Q: What does HSE06 give for Ge on C's site next to O on C's site in C [Fd-3m] (charge +1, spin 1/2, about Cs symmetry, nucleus: C with 3 C at 1.48 to 1.50 Å, with the most spin)?
A: The smallest-magnitude principal component of the carbon-13 HFC tensor is 60.9 MHz, the A(¹³C) principal value (second largest in magnitude) is 61.5 MHz, the A(¹³C) principal value (largest in magnitude) is 293 MHz and the part of the ¹³C hyperfine constant a_iso due to core-electron spin polarization is -92.5 MHz.

Q: What does HSE06 give for a Ru atom occupying a Si lattice site (Ru(Si)) in 4H-SiC [P6₃mc] (4H polytype, charge -1, spin 1/2, on the hexagonal site of Si, about Cs symmetry, nucleus: C with 4 Si at 1.88 to 1.90 Å, 4.77 Å from the atom with the most spin, mean of 2 alike)?
A: The smallest-magnitude principal component of the carbon-13 HFC tensor is 18.2 MHz, the A(¹³C) principal value (second largest in magnitude) is 18.3 MHz, the A(¹³C) principal value (largest in magnitude) is 23.4 MHz and the part of the ¹³C hyperfine constant a_iso due to core-electron spin polarization is -1.44 MHz.